Crystal	Space group	Case	Theory	Remark	Result
monoclinic zirconium oxide	-	Tc-for-Zr substitution, charge +1, spin 1, about C1 symmetry, nucleus: O with 1 Tc at 1.97 Å and 2 Zr at 2.13 to 2.17 Å, 1.97 Å from the atom with the most spin	PBEsol on HSE06 geometries	-	a_iso(¹⁷O) -0.04 MHz; ¹⁷O dipolar hyperfine coupling T (A∥ = a_iso + 2T) -6.34 MHz; electric quadrupole interaction constant eQV_zz/h of O-17 -4.39 MHz; net spin within the atom's Voronoi cell 0.131 electrons
rutile SnO2, clean (110) surface	-	ordered monolayer of the phosphonic acid C6H6F9O3P (R-PO(OH)2 → RPO3H* + H*, R = 1H,1H,2H,2H-perfluorohexyl, H* on a surface anion), 3.11 molecules per nm², 2 per cell	rev-vdW-DF2	this kind of calculation missed its lab check; sensitive to the slab's thickness; such tilts were far too large; a proton has passed between the heads, so the equation gives their average form	average inclination of the tails to the substrate normal 48.5 °
Sn at the Σ3 (112) coherent twin (symmetric tilt about [1-10]) in bcc W	-	substituting for W, 2.71 solute atoms per nm²	r2SCAN + Landauer transport	this method missed its lab check on pure metals' clean boundaries; may not be converged	ΔRA relative to the clean boundary 0.611 fΩ m²; AR 1.61 fΩ m²; mean reflection coefficient for electrons 57.4 %; ballistic Landauer conductance per unit area 0.3571 ×10¹⁵ S/m²
clean TiN(100)	-	surface Ti atom (bonded to 5 N, and to N of the adsorbate; 0.2 Å above the adsorbate-free surface's top heavy atom) beside the adsorbed product of the step SiMe3(NHSiMe3) → SiMe3* + NHSiMe3*, coverage 0.86 per nm²	r2SCAN ΔSCF on r2SCAN+rVV10 geometries	its lab check passed, but had no case like this; the program warned about the relaxation's electronic state; its calibration, in a metal, may not carry over; the product may have lower forms	Ti 2p3/2 binding energy (referenced to the Fermi level, calibrated to one measured line) 455.32 eV
monoclinic HfO2	P21/c	N on O's site next to Nb on Hf's site, charge -1, spin 1/2, on the O site with 4 Hf at a mean 2.20 Å, about C1 symmetry, nucleus: O with 3 Hf at 2.13 to 2.25 Å and 1 Nb at 2.17 Å, 2.17 Å from the atom with the most spin	r2SCAN on HSE06 geometries	the sign means little, as η is near 1	electric quadrupole interaction constant eQV_zz/h of O-17 -1.19 MHz
molybdenum monocarbide	P-6m2	silver impurity atoms dissolved, rich limits set by the pure elements or spontaneous vacancies, ignoring other compounds	PBEsol on r2SCAN geometries	the same calculation in r2SCAN missed its lab check	activation energy for Mo-vacancy-mediated diffusion at equilibrium under Mo-rich conditions, referenced to the most stable site 8.81 eV; equilibrium activation energy Q for diffusion via Mo vacancies in the C-rich limit, measured from its lowest-energy site 8.36 eV
germanium-I	-	substitutional Mn impurity, at the measured lattice, charge -1, spin 2, about Cs symmetry, nucleus: Ge with 3 Ge at 2.43 to 2.44 Å and 1 Mn at 2.46 Å, 2.46 Å from the atom with the most spin	PBEsol on HSE06 geometries	the isotropic part lacks core polarization	⁷³Ge isotropic HF parameter a 1.22 MHz; ⁷³Ge axial hyperfine parameter b (defined by A∥ = a + 2b) 0.15 MHz
Sc substituting for one Al atom at a depth of 4.4 Å in Al/Ir-terminated IrAl(110)	-	-	r2SCAN+rVV10 on rescaled rev-vdW-DF2 geometries	the same calculation in rev-vdW-DF2 missed its lab check on pure metals	substitutional formation energy E_form (Sc supplied by solid scandium, Al removed to solid aluminum) 0.06 eV
amorphous oxide with a metal composition of In:Ga:Zn = 5:1:6	-	O atom (bonded to 2 In, 1 Ga and 1 Zn at 1.84 to 2.22 Å), defect-free, quenched sample 6	LAK on r2SCAN geometries	such values missed their lab check; a learned potential made the glass	C_Q(¹⁷O) -3.06 MHz
hydroxylated α-Al2O3(0001) with a bridging OH density of 15.3 nm⁻²	-	band of the O-H stretch of hydrogen-bonded OH bonded to two Al (the lower in wavenumber of 2 such; 3 modes per cell) at the reacting site before the step O-SiMe3* + ZnEt2 → O-ZnEt* + SiMe3Et (earlier: SiMe3(NMe2) binds at O-H and loses NMe2 as HNMe2), 1.4 nm² cell	PBEsol	-	avg. bond length (stretching bonds) 0.988 angstrom
amorphous In-Ga-Zn oxide (In:Ga:Zn = 1:3:6)	-	11 non-hydroxyl O atoms (those within 4 Å of the defect) at interstitial H (charge -1; as a hydroxyl; nearest metals Ga at 2.5 Å, Zn at 2.7 Å, Ga at 2.8 Å, Zn at 2.9 Å and In at 2.9 Å)	r2SCAN	not checked against measurements; a learned potential made the glass; metals trap two of the electrons, and in HSE06 such forms are almost never as stable as charge +1; includes a lasting rearrangement of the glass; without the cell's charged background, about 0.2 eV higher per unit of positive charge	mean initial-state ΔE_B(O 1s) relative to the same atoms with no defect 0.00 eV
bare Rh(111) surface	-	ordered monolayer of the carboxylic acid C7H5F9O2 (R-COOH → RCOO* + ½ H2, R = 1H,1H,2H,2H-perfluorohexyl), 2.3 molecules per nm², 1 per cell	r2SCAN+rVV10 on rev-vdW-DF2 geometries	this kind of calculation missed its lab check; such changes were mostly too negative	WF shift vs. uncoated substrate -0.70 eV
amorphous oxide with a metal composition of In:Ga:Zn = 2:1:3	-	O atom (bonded to 2 In and 2 Zn; 2.98 Å from the defect) at an O vacancy (charge 0; the missing O was bonded to 1 In, 1 Ga and 1 Zn; nearest metals Ga at 1.7 Å, Zn at 1.7 Å, In at 2.2 Å, In at 3.0 Å and Zn at 3.3 Å)	HSE06 on r2SCAN geometries	such values missed their lab check; a learned potential made the glass	C_Q(¹⁷O) -3.46 MHz
Bi-doped Σ13 (510)[001] symmetric tilt grain boundary in bcc Mo	-	one solute atom per 0.76 nm²	r2SCAN	not checked against measurements	E_seg^FS (substitutional site in bulk Mo → as-cleaved surface site, negative = bound) -4.55 eV
CH3F* on Al/Ru-terminated RuAl(110)	-	-	rev-vdW-DF2	-	ΔZPVE on adsorption 0.02 eV; total net Bader charge summed over the adsorbate atoms -0.04 e; ΔΦ_ads at an area of 1.01 nm² per adsorbate -0.57 eV; wavenumber of the stiffest harmonic adsorbate mode 3050 cm^-1
amorphous In-Ga-O with In:Ga = 1:5	-	Ga atom (bonded to 5 O at 1.93 to 1.95 Å), defect-free, quenched sample 4	r2SCAN with semicore states	such values missed their lab check; a learned potential made the glass	C_Q (e²qQ/h) of ⁷¹Ga 24.6 MHz
reaction [Pt(NO3)(H2O)3]⁺ + NO3⁻ ⇌ [Pt(NO3)2(H2O)2] + H2O in water	-	ligand, in any protonation state: nitrate	r2SCAN-D4/SMD//B3LYP-D4 with no outer waters	the same calculation in ωB97M-V/SMD missed its lab check; the method's mean absolute error on like measurements is 10.1 log units	log K for binding at 25 °C 5.2
Ag	Fm-3m	in tension along [100], other stresses relaxed	r2SCAN	past the first instability in r2SCAN	strain perpendicular to both the pulling direction and [010] at 42.5% axial extension -7.0 %
clean ZrN(100) surface	-	ordered monolayer of the carboxylic acid C11H5F17O2 (R-COOH → RCOO* + ½ H2, R = 1H,1H,2H,2H-perfluorodecyl), 3.18 molecules per nm², 2 per cell	optB88-vdW on rev-vdW-DF2 geometries	not checked against measurements; noisy by about 0.05 eV	WF of the uncoated surface 2.70 eV
cubic indium sesquioxide	-	Cd-for-In substitution, on the In site with 6 O neighbours at a mean 2.19 Å, net spin 1 μB at charge 0 and 0 μB at charge -1	HISS	-	ΔQ in the one-dimensional configuration coordinate diagram (0/-1) 1.64 amu^½ Å; maximum atomic displacement between charge states 0 and -1 0.10 angstrom
the aqueous cleavage of the Si-O bond of Si(OSiH3)F2-OSiH3 (a cluster model of SiO2) by HF2⁻	-	6 further explicit waters, etchant at 1 mol/L, associative path	PBE0-D3(BJ)/SMD//B3LYP-D4	this method missed its lab check	ΔG‡ of TS4 (Si–O bond scission) measured from the separated reactants at 25 °C 22.5 kJ mol⁻¹; ΔG(separated reactants → product complex) at 25 °C 3.7 kJ mol⁻¹
an As dangling bond (backed by two Ga and one As) near the interface of Al2O3 on As-terminated GaAs(001)	-	1.2 Å into the GaAs from interface 1, the upper As-terminated (001) face of GaAs against Al2O3, total charge 0, reaction: As• + HF → As-F + H	HISS	one path at one site in one model; the dangling bond's spin starts on another atom; the released atom ends up bonded, not free; an end point may not be fully relaxed; the path dips below its start; the path dips below its end; not checked against measurements	reaction energy, ΔE 1.10 eV
wurtzite gallium mononitride	-	defect pair of a Be-for-Ga substitution and a Mg-for-Ga substitution, charge -1, spin 1/2, about C1 symmetry, nucleus: Be with 4 N at 1.79 to 1.83 Å, part of the defect, 1.83 Å from the atom with the most spin	DD-PBE0 on HSE06 geometries	-	A_iso(⁹Be) 4.35 MHz; axial component b of the beryllium-9 hyperfine tensor (A∥ = A_iso + 2b) -0.90 MHz; ⁹Be quadrupole coupling constant 0.40 MHz; net spin within the atom's Voronoi cell -0.003 electrons
amorphous Ga-Zn oxide (Ga:Zn = 5:1)	-	Ga atom (with a share of the trapped electrons; neighbours O at 1.87, 1.97 and 2.02 Å; nearest metal Ga at 2.54 Å; 1.38 Å from the defect) at an O vacancy holding one H (charge -1; as H on metal; the missing O was bonded to 2 Ga and 1 Zn; nearest metals Ga at 1.4 Å, Ga at 1.8 Å, Zn at 2.8 Å, Ga at 3.2 Å and Ga at 3.3 Å)	HSE06 ΔSCF on r2SCAN geometries	not checked against measurements; a learned potential made the glass; metals trap two of the electrons; without the cell's charged background, about 0.2 eV higher per unit of positive charge	Ga 2p BE shift vs. mean Ga BE of the defect-free film -0.22 eV
rutile germanium oxide	P42/mnm	Ru-for-Ge substitution, charge 0, spin 1, about D2h symmetry, nucleus: Ge with 6 O at 1.88 to 1.91 Å, 3.44 Å from the atom with the most spin, mean of 4 alike	DD-PBE0 on HSE06 geometries	-	nuclear quadrupole coupling constant C_Q of ⁷³Ge 15.7 MHz; net spin within the atom's Voronoi cell -0.001 electrons
dissociation of adsorbed HCl into adsorbed Cl and H on Si-terminated PtSi(011) (lattice axes ordered b < a < c) precovered with 7.6 Pt per nm²	-	1.58 nm² cell	harmonic transition-state theory on optB88-vdW//rev-vdW-DF2	the same calculation in rev-vdW-DF2 missed its lab check on clean surfaces' barriers; an adsorbed state may be short-lived; the layer has a lower arrangement that the search missed; the saddle has no imaginary mode on a rigid slab	log10 of the forward rate constant in s⁻¹ at 200 °C 12.4; log10 of the forward rate constant in s⁻¹ at 300 °C 12.3; log10 of the forward rate constant in s⁻¹ at 400 °C 12.3
one Ar atom on free-standing graphene with a four-atom hole (one C and its three neighbours)	-	-	RPBE-D3(0) on r2SCAN+rVV10 geometries	r2SCAN+rVV10 missed its lab check on the few such cases measured; assumes that the spin changes freely; partly strain, at r2SCAN+rVV10's lattice constant	translocation barrier measured from the physisorption minimum 5.95 eV
gas-phase formation of Ta(OH)3I2 and HI from Ta(OH)2I3 and H2O by protonolysis	-	-	ωB97X-D3(BJ)	-	Δ_rS(298 K, 1 bar) 10.0 J/(mol K); ΣZPE(products) − ΣZPE(reactants) -7.9 kJ mol⁻¹
β-Si3N4(0001) surface with 6.0 F and 6.0 NH per nm²	-	Br atom (bonded to Hf; one of 4 alike) of intact adsorbed HfBr4, coverage 0.67 per nm²	r2SCAN+rVV10	-	Br–Hf bond length 2.46 angstrom; height above the topmost non-hydrogen atom of the adsorbate-free surface 2.1 angstrom
antiparallel bilayer of GaSe-type AlSe on GaSe in AbbA AccA stacking	-	sites lettered from the bottom, anions in capitals, strained to a common lattice	rev-vdW-DF2	not checked against measurements; sensitive to the choice of valence shells	energy relative to AbbA BaaB stacking 63.87 meV per unit cell; perpendicular distance between facing atomic planes of neighbouring layers 3.862 angstrom
interstitial H in non-crystalline In-Hf oxide of metal ratio In:Hf = 5:1	-	mean over samples, Fermi level at the conduction band minimum, against ½H2	HSE06 (relaxed in HSE06)	a learned potential made the glass; not checked against measurements	formation energy of the most favorable site in the +1 charge state -1.06 eV; formation energy E_f at the most favorable site for charge -1, with the -1 state restricted to the hydride 0.81 eV
amorphous In-Ga-O with In:Ga = 1:1	-	O atom (bonded to 2 In and 1 Ga at 1.85 to 2.16 Å), defect-free, quenched sample 7	LAK on r2SCAN geometries	such values missed their lab check; a learned potential made the glass	C_Q(¹⁷O) 5.34 MHz